Computed values

Formula; System; Theory; Remark; Result
interstitial H in amorphous In-Ga-Zn oxide (In:Ga:Zn = 2:1:1); 171-atom sample no. 2; DD-PBE0; "a learned potential made the glass; the activation energy is too high, to judge by measurements"; migration energy for long-range transport measured from the global-minimum site, charge state +1 1.23 eV
V_O defect in amorphous In-Ga-Zn oxide, In/Ga/Zn = 4/1/1; independent structural model 6 with 174 atoms; DFT-HSE06; "a learned potential made the glass; not checked against measurements"; migration energy for long-range transport measured from the global-minimum site, charge state +2 1.11 eV
an O vacancy in amorphous InGaZnO4 (cooled at 3 K/ps); 168-atom sample no. 6; DFT-r2SCAN; "a learned potential made the glass; not checked against measurements"; migration energy for long-range transport measured from the global-minimum site, charge state +2 1.37 eV
H interstitial defect in amorphous In₂O₃; independent structural model 6 with 180 atoms; HISS; "a learned potential made the glass; the activation energy is too high, to judge by measurements; the highest saddle's energy is only estimated"; migration energy for long-range transport measured from the global-minimum site, charge state +1 1.52 eV
interstitial H in amorphous In-Ga oxide (In:Ga = 1:1); 180-atom sample no. 3; DFT-HSE06; "a learned potential made the glass; the activation energy is too high, to judge by measurements"; migration energy for long-range transport measured from the global-minimum site, charge state +1 1.54 eV
H_i defect in amorphous In-Ga-Zn oxide, cation ratio In:Ga:Zn = 1:3:2; independent structural model 7 with 168 atoms; HSE06 (relaxed in HSE06); "a learned potential made the glass; the activation energy is too high, to judge by measurements"; migration energy for long-range transport measured from the global-minimum site, charge state +1 1.13 eV
H_i defect in amorphous In-Ga-Zn oxide, cation ratio In:Ga:Zn = 10:1:1; independent structural model 3 with 177 atoms; HSE06 (relaxed in HSE06); "a learned potential made the glass; the activation energy is too high, to judge by measurements"; migration energy for long-range transport measured from the global-minimum site, charge state +1 1.29 eV
interstitial H in amorphous In-Ga-Zn oxide (In:Ga:Zn = 3:2:1); 174-atom sample no. 8; HSE06 (relaxed in HSE06); "a learned potential made the glass; the activation energy is too high, to judge by measurements"; migration energy for long-range transport measured from the global-minimum site, charge state +1 1.10 eV
oxygen vacancy in amorphous Ga–Zn–O (Ga:Zn = 5:1); independent structural model 2 with 174 atoms; DFT-HSE06; "a learned potential made the glass; not checked against measurements"; migration energy for long-range transport measured from the global-minimum site, charge state +2 1.76 eV
oxygen vacancy in amorphous In–Zn–O (In:Zn = 1:1); independent structural model 2 with 162 atoms; DFT-r2SCAN; "a learned potential made the glass; not checked against measurements"; migration energy for long-range transport measured from the global-minimum site, charge state +2 1.29 eV
H_i defect in amorphous In-Ga-Zn oxide, cation ratio In:Ga:Zn = 5:1:3; mean over samples; HSE06 (relaxed in HSE06); "a learned potential made the glass; the activation energy is too high, to judge by measurements"; migration energy for long-range transport measured from the global-minimum site, charge state +1 1.51 eV
oxygen vacancy in amorphous In–Ga–O (In:Ga = 1:5); independent structural model 3 with 180 atoms; DD-PBE0; "a learned potential made the glass; not checked against measurements; corrected for the glass's own relaxation"; migration energy for long-range transport measured from the global-minimum site, charge state +2 1.90 eV
H interstitial in an amorphous In-Ga mixed oxide (In:Ga = 2:1 by moles of metal); independent structural model 8 with 180 atoms; DFT-HSE06; "a learned potential made the glass; the activation energy is too high, to judge by measurements"; migration energy for long-range transport measured from the global-minimum site, charge state +1 1.46 eV
V_O defect in amorphous In-Ga-Zn oxide, In/Ga/Zn = 1/1/2; independent structural model 6 with 162 atoms; DFT-HSE06; "a learned potential made the glass; not checked against measurements"; migration energy for long-range transport measured from the global-minimum site, charge state +2 1.17 eV
H interstitial in an amorphous In-Ga mixed oxide (In:Ga = 1:2 by moles of metal); independent structural model 2 with 180 atoms; DFT-HSE06; "a learned potential made the glass; the activation energy is too high, to judge by measurements"; migration energy for long-range transport measured from the global-minimum site, charge state +1 1.34 eV
an O vacancy in amorphous Ga-Zn oxide (Ga:Zn = 1:2); mean over samples; HISS; "a learned potential made the glass; not checked against measurements"; migration energy for long-range transport measured from the global-minimum site, charge state +2 1.65 eV
interstitial H in amorphous Ga-Zn oxide (Ga:Zn = 1:5); 150-atom sample no. 4; DFT-r2SCAN; "a learned potential made the glass; the activation energy is too high, to judge by measurements"; migration energy for long-range transport measured from the global-minimum site, charge state +1 1.01 eV
H interstitial defect in amorphous Ga₂O₃; independent structural model 8 with 180 atoms; DFT-HSE06; "a learned potential made the glass; the activation energy is too high, to judge by measurements"; migration energy for long-range transport measured from the global-minimum site, charge state +1 1.29 eV
an O vacancy in amorphous In-Zn oxide (In:Zn = 1:2); mean over samples; DFT-r2SCAN; "a learned potential made the glass; not checked against measurements"; migration energy for long-range transport measured from the global-minimum site, charge state +2 1.21 eV
H_i defect in amorphous In-Ga-Zn oxide, cation ratio In:Ga:Zn = 2:3:1; independent structural model 4 with 174 atoms; DD-PBE0; "a learned potential made the glass; the activation energy is too high, to judge by measurements"; migration energy for long-range transport measured from the global-minimum site, charge state +1 1.40 eV
oxygen vacancy in amorphous In–Zn–O (In:Zn = 1:5); mean over samples; HISS; "a learned potential made the glass; not checked against measurements"; migration energy for long-range transport measured from the global-minimum site, charge state +2 1.49 eV
interstitial H in amorphous In-Zn oxide (In:Zn = 1:3); 153-atom sample no. 4; DD-PBE0; "a learned potential made the glass; the activation energy is too high, to judge by measurements; the highest saddle's energy is only estimated"; migration energy for long-range transport measured from the global-minimum site, charge state +1 1.15 eV
V_O defect in amorphous In-Ga-Zn oxide, In/Ga/Zn = 1/1/4; independent structural model 2 with 156 atoms; HSE06 (relaxed in HSE06); "a learned potential made the glass; not checked against measurements; corrected for the glass's own relaxation"; migration energy for long-range transport measured from the global-minimum site, charge state +2 1.58 eV
V_O defect in amorphous In-Ga-Zn oxide, In/Ga/Zn = 1/3/6; independent structural model 5 with 154 atoms; HISS; "a learned potential made the glass; not checked against measurements"; migration energy for long-range transport measured from the global-minimum site, charge state +2 1.84 eV
V_O defect in amorphous In-Ga-Zn oxide, In/Ga/Zn = 5/1/6; mean over samples; HSE06 (relaxed in HSE06); "a learned potential made the glass; not checked against measurements"; migration energy for long-range transport measured from the global-minimum site, charge state +2 1.28 eV
V_O defect in amorphous In-Ga-Zn oxide, In/Ga/Zn = 1/4/1; independent structural model 2 with 174 atoms; DFT-HSE06; "a learned potential made the glass; not checked against measurements"; migration energy for long-range transport measured from the global-minimum site, charge state +2 1.26 eV
H_i defect in amorphous In-Ga-Zn oxide, cation ratio In:Ga:Zn = 2:1:3; independent structural model 2 with 162 atoms; DFT-r2SCAN; "a learned potential made the glass; the activation energy is too high, to judge by measurements"; migration energy for long-range transport measured from the global-minimum site, charge state +1 1.24 eV
H_i defect in amorphous In-Ga-Zn oxide, cation ratio In:Ga:Zn = 1:2:1; independent structural model 4 with 171 atoms; HISS; "a learned potential made the glass; the activation energy is too high, to judge by measurements"; migration energy for long-range transport measured from the global-minimum site, charge state +1 1.38 eV
V_O defect in amorphous In-Ga-Zn oxide, In/Ga/Zn = 3/1/2; independent structural model 5 with 168 atoms; HSE06 (relaxed in HSE06); "a learned potential made the glass; not checked against measurements; the highest saddle's energy is only estimated"; migration energy for long-range transport measured from the global-minimum site, charge state +2 1.23 eV
V_O defect in amorphous In-Ga-Zn oxide, In/Ga/Zn = 2/1/2; independent structural model 2 with 161 atoms; HSE06 (relaxed in HSE06); "a learned potential made the glass; not checked against measurements"; migration energy for long-range transport measured from the global-minimum site, charge state +2 1.40 eV
an O vacancy in amorphous Ga-Zn oxide (Ga:Zn = 2:1); mean over samples; HISS; "a learned potential made the glass; not checked against measurements"; migration energy for long-range transport measured from the global-minimum site, charge state +2 1.89 eV